{"formula": "tetragonal BeZnSnGeP4", "sg": "I-4, tetragonal", "xc": "HSE06 hybrid DFT", "average volume per atom [Å³/atom]": 19.9}
{"formula": "tetragonal CaNiSb2", "sg": "P4/nmm, tetragonal", "case": "(100) face, thickness t = 8.6 Å", "xc": "HSE06 hybrid DFT", "remark": "doubtful", "E_vac − EF [eV]": 4.03}
{"formula": "orthorhombic V5Si", "sg": "Cmmm, orthorhombic", "case": "(010) face, thickness t = 6.1 Å", "xc": "r²SCAN+D3(BJ)-ATM", "E_vac − EF [eV]": 5.16}
{"formula": "monoclinic CsThS2F", "sg": "P2_1/m, monoclinic", "case": "(010) face, thickness t = 10.4 Å", "xc": "HSEsol", "calculated band gap Eg [eV]": 2.83}
{"formula": "Rb2TeSe2", "sg": "Cmc21", "case": "(110) surface, 6.3 Å film", "xc": "N12-SX", "calculated band gap Eg [eV]": 2.41}
{"formula": "orthorhombic K2HN3C3O3", "sg": "Cmcm, orthorhombic", "case": "neutral carbon vacancy defect (Vac_C) (site 1 of 2), 24-atom supercell, referenced to the pure elements", "xc": "PBEsol+D3", "remark": "doubtful: it includes the strain energy of another functional's geometry", "formation enthalpy [eV]": 3.68}
{"formula": "Sc2N", "case": "slab model of the (001) surface, thickness ≈ 7 Å, Ga substituted for the outermost Sc", "xc": "r2SCAN meta-GGA", "E_vac − EF [eV]": 3.01}
{"formula": "orthorhombic SrCu2O3", "sg": "Pmmn, orthorhombic", "xc": "GGA-PBEsol", "electronic DOS in a window of about ±0.4 eV centered on the Fermi energy [states/eV per atom]": 0.300}
{"formula": "monoclinic CaCu6Al6", "sg": "C2/m, monoclinic", "case": "neutral aluminum vacancy defect (Vac_Al) (site 2 of 3), 26 atoms/cell", "xc": "GGA-PBEsol", "electronic DOS in a window of about ±0.4 eV centered on the Fermi energy [states/eV per atom]": 0.353}
{"formula": "orthorhombic ScPt2Ga7", "sg": "Fmmm, orthorhombic", "case": "tin-for-gallium substitution (Sn_Ga) (12-fold site), 1 of 21 replaced", "xc": "MS-PBEl", "electronic DOS in a window of about ±0.4 eV centered on the Fermi energy [states/eV per atom]": 0.273}
{"formula": "monoclinic In2Al2PSb3", "sg": "Cm, monoclinic", "xc": "GGA-PBEsol", "shear modulus (VRH average) [GPa]": 27.10, "VRH Young's modulus [GPa]": 69.44, "VRH Poisson's ratio": 0.281, "estimated Vickers hardness (empirical correlation) [GPa]": 4.091, "polycrystalline P-wave velocity [km/s]": 4.303}
{"formula": "monoclinic Pd2SeS3", "sg": "P2_1, monoclinic", "case": "arsenic-for-selenium substitution (As_Se), 1 of 4 replaced", "xc": "MS0", "electronic DOS in a window of about ±0.4 eV centered on the Fermi energy [states/eV per atom]": 0.196}
{"formula": "tetragonal Sc2NbSi2", "sg": "P4/mbm, tetragonal", "case": "tungsten-for-scandium substitution (W_Sc), 1 of 12 replaced", "xc": "GGA-PBEsol", "electronic DOS in a window of about ±0.4 eV centered on the Fermi energy [states/eV per atom]": 0.719}
{"formula": "Hf2NbC3", "sg": "I4/mmm", "xc": "r2SCAN meta-GGA", "calculated band gap Eg [eV]": 0.00}
{"formula": "trigonal La3Y2LuO9", "sg": "P3m1, trigonal", "case": "neutral yttrium vacancy defect (Vac_Y) (site 1 of 2), 30 atoms/cell", "xc": "HSE06 hybrid DFT", "total spin magnetic moment of the cell [μB]": 3}
{"formula": "CoPt2Ni4", "sg": "R3m", "case": "(11-20) surface, 5.2 Å film", "xc": "GGA-PBEsol", "surface energy σ [J/m²]": 2.38}
{"formula": "monoclinic Sr2SiO4", "sg": "P2_1/m, monoclinic", "measured": "Sr2SiO4 (phase not stated): formation enthalpy -2270.5 kJ/mol, or -3.3617 eV/atom (298 K)", "xc": "GGA-PBEsol", "formation energy [eV/atom]": -3.05}
{"formula": "Ga2AsBi", "sg": "I-42d", "case": "(110) surface, 14.9 Å film", "xc": "HSE12s+SOC", "calculated smallest direct gap [eV]": 0.588}
{"formula": "Zr6CuAs2", "case": "slab model of the (10-10) surface, slab thickness of about 13 Å, indexed in the ordered cell, Zr atoms nearest the surface replaced with Ti", "xc": "HSE06 hybrid DFT", "magnetic moment [μ_B/atom]": 0.29}
{"formula": "trigonal SnSi3", "sg": "P3m1, trigonal", "case": "neutral tin vacancy defect (Vac_Sn) (site 2 of 2), 32 atoms/cell", "xc": "GGA-PBEsol", "remark": "doubtful: a label or description may not fit the structure that was computed", "electronic DOS in a window of about ±0.4 eV centered on the Fermi energy [states/eV per atom]": 0.165}
{"formula": "Pd2Au", "sg": "C2/c", "case": "(001) surface, 9.2 Å film", "xc": "r2SCAN meta-GGA", "surface energy σ [J/m²]": 1.24}
{"formula": "MnCu4S5", "sg": "I-4", "case": "(100) surface, 4.0 Å film", "xc": "GGA-PBEsol", "E_vac − EF [eV]": 5.40}
{"formula": "monoclinic SnGe2SiSe8", "sg": "P2, monoclinic", "case": "aluminum-for-germanium substitution (Al_Ge) (site 2 of 2), 1 of 8 replaced", "xc": "BEEF-vdW", "remark": "doubtful: the moment doesn't fit the electron count, so bands are partly filled on this k-mesh", "total spin magnetic moment of the cell [μB]": 0.764, "largest on-site spin moment [μB]": 0.061}
{"formula": "orthorhombic AgBiSF2", "sg": "Cmcm, orthorhombic", "case": "antimony-for-sulfur substitution (Sb_S), 1 of 6 replaced", "xc": "r2SCAN meta-GGA", "total spin magnetic moment of the cell [μB]": 1, "largest on-site spin moment [μB]": 0.293}
{"formula": "orthorhombic Hf3TiIn", "sg": "Cmcm, orthorhombic", "case": "(001) face, thickness t = 4.4 Å", "xc": "r²SCAN+SOC", "electronic DOS in a window of about ±0.2 eV centered on the Fermi energy [states/eV per atom]": 1.062}
{"formula": "hexagonal Sc3ZnAl3Ge2", "sg": "P-62m, hexagonal", "case": "(10-10) face, thickness t = 11.7 Å", "xc": "r2SCAN meta-GGA", "E_vac − EF [eV]": 3.37}
{"formula": "LaY4Au5", "case": "(110) film, about 10 Å thick, with Ag for the outermost Au", "xc": "MS0", "remark": "doubtful", "electronic DOS in a window of about ±0.2 eV centered on the Fermi energy [states/eV per atom]": 0.873}
{"formula": "triclinic Cd5S2Se2Te", "sg": "P1, triclinic", "xc": "r2SCAN meta-GGA", "calculated widest band gap in the vicinity of the Fermi level [eV]": 0.809, "calculated E_gap (HOMO-LUMO) [eV]": 0.809}
{"formula": "tetragonal Ca2Ir4ZnGa3", "sg": "P-4m2, tetragonal", "xc": "GGA-PBEsol", "formation energy [eV/atom]": -0.47}
{"formula": "monoclinic La2BiO5", "sg": "C2, monoclinic", "case": "neutral oxygen vacancy defect (Vac_O) (site 4 of 5), 32-atom supercell, referenced to the pure elements", "xc": "DFT-LDA", "remark": "doubtful: it includes the strain energy of another functional's geometry", "formation enthalpy [eV]": 0.97}
{"formula": "orthorhombic TiTaMo4", "sg": "Cmmm, orthorhombic", "case": "(100) face, thickness t = 4.4 Å", "xc": "r²SCAN+SOC", "E_vac − EF [eV]": 4.50}
{"formula": "Zr2CoGe", "sg": "P21/m", "xc": "GGA-PBEsol", "average volume per atom [Å³/atom]": 17.3}